DFT results

compound & space group & theory & bulk elastic modulus [GPa] \\
\hline
Sr9Ni7O21 & R-3c & r2SCAN+U & 117 \\